{"formula": "NiSiP₂", "sg": "P3m1", "case": "(112̄0) slab, 6.9 Å thick film", "xc": "HSE03", "calculated band gap [eV]": 0.0}
{"formula": "TlHgCl", "case": "(100)-cut slab, thickness ≈ 9 Å, indices referred to the ordered cell", "xc": "SCAN+rVV10", "calculated band gap [eV]": 1.6}
{"formula": "In4AlSb5", "sg": "I-4m2", "case": "(100) surface, 6.9 Å film", "xc": "HISS", "calculated band gap [eV]": 0.8}
{"formula": "Ni₃CoNb₂", "sg": "P6₃/mmc", "case": "(101̄0) slab, 8.2 Å thick film", "xc": "HSE06", "calculated band gap [eV]": 0.0}
{"formula": "NiPt₃", "sg": "I4/mmm", "xc": "HSE06", "calculated band gap [eV]": 0.0}
{"formula": "Ca2Mg6Y", "sg": "P6/mmm", "case": "(10-10) surface, 7.9 Å film", "xc": "HSEsol", "calculated band gap [eV]": 0.0}
{"formula": "Pd₄Pt₄Fe", "sg": "I4/mmm", "case": "(110) slab, 11.6 Å thick film", "xc": "HSE06", "calculated band gap [eV]": 0.0}
{"formula": "Ba₂HgAsBi", "sg": "Cmc2₁", "case": "(100) slab, 7.2 Å thick film", "xc": "HSE06", "calculated band gap [eV]": 1.2}
{"formula": "Rh₂TbGe₂", "sg": "I4/mmm", "xc": "HSE06", "calculated band gap [eV]": 0.0}
{"formula": "Ni₂Sr₂As₂N", "sg": "C2/m", "case": "(010) slab, 9.9 Å thick film", "xc": "HSEsol", "calculated band gap [eV]": 0.0}
{"formula": "Sn₃TaSSe₇", "sg": "Pm", "case": "nanosheet, 2 layers thick", "xc": "HSE06+D3(BJ)", "calculated band gap [eV]": 0.0}
{"formula": "InRbPo", "sg": "Cmcm", "case": "(001) slab, 5.5 Å thick film", "xc": "HSEsol", "calculated band gap [eV]": 1.4}
{"formula": "TlCaI₃", "sg": "P2₁/m", "case": "nanosheet, 3 layers thick", "xc": "HSE06", "calculated band gap [eV]": 4.0}
{"formula": "Cu₂Ag₂Co₃", "sg": "I4mm", "xc": "HSE06", "calculated band gap [eV]": 0.0}
{"formula": "Ga₅Ba", "case": "(101̄0)-cut slab, thickness ≈ 8 Å, Au substituted for the outermost Ga", "xc": "LDA", "calculated band gap [eV]": 0.0}
{"formula": "Al₂GeS", "sg": "I4̄2d", "case": "(110) slab, 5.9 Å thick film", "xc": "HSE06", "calculated band gap [eV]": 0.0}
{"formula": "Ga₂Ba₃Ge₂", "sg": "Immm", "case": "(010) slab, 10.0 Å thick film", "xc": "HSEsol", "calculated band gap [eV]": 0.0}
{"formula": "Cu₂TeBr₆", "sg": "R3̄", "case": "nanosheet, layer count 1", "xc": "HSE06+D3", "calculated band gap [eV]": 2.6}
{"formula": "Sc₄SbTeS₃", "sg": "Cm", "xc": "SG4", "calculated band gap [eV]": 0.0}
{"formula": "AlCuSTe", "sg": "Cc", "xc": "HSE06", "calculated band gap [eV]": 2.5}
{"formula": "RhNaS₂", "sg": "P3̄m1", "case": "(112̄0) slab, 7.2 Å thick film", "xc": "GW (G0W0 from r2SCAN)", "calculated band gap [eV]": 1.5}
{"formula": "Zn₃Pd₂Sc₃", "sg": "P6̄2m", "case": "(101̄0) slab, 11.9 Å thick film", "xc": "HSE06", "calculated band gap [eV]": 0.0}
{"formula": "Nb₃S₄", "sg": "P3̄m1", "case": "nanosheet, layer count 1", "xc": "HSE03", "calculated band gap [eV]": 0.0, "measured": "bulk Nb3S4 (P63/m): band gap 0 eV (a metal, no gap)"}
{"formula": "Al₄Ni₂HfY", "sg": "Amm2", "case": "(010) slab, 10.1 Å thick film", "xc": "AM05", "calculated band gap [eV]": 0.0}
{"formula": "PdPtGe", "sg": "I-4m2", "case": "(100) surface, 4.0 Å film", "xc": "HSE06", "calculated band gap [eV]": 0.0}
{"formula": "chalcopyrite copper aluminum diselenide", "xc": "evGW0@PBEsol", "calculated band gap [eV]": 2.1, "measured": "band gap 2.6 eV"}
{"formula": "SrZn2Sn2", "sg": "P21/m", "case": "(010) surface, 9.0 Å film", "xc": "HSE06", "calculated band gap [eV]": 0.0}
{"formula": "CoFeTa₄", "sg": "I422", "xc": "HISS", "calculated band gap [eV]": 0.0}
{"formula": "ordered Al₀.₂₅In₀.₅Ga₀.₂₅Se₀.₅S₀.₅", "sg": "Cm", "xc": "r2SCAN+D3(BJ)", "calculated band gap [eV]": 2.0}
{"formula": "ordered Cd₀.₇₅Zn₀.₂₅S₀.₇₅Te₀.₂₅", "sg": "Cm", "case": "(010) slab, 6.2 Å thick film", "xc": "HSE06", "calculated band gap [eV]": 2.8}
{"formula": "MgLi2SiSe4", "sg": "I-42m", "xc": "PBEsol", "calculated band gap [eV]": 2.3}
{"formula": "CuSrSb", "sg": "P4/nmm", "xc": "HSE06", "calculated band gap [eV]": 0.0}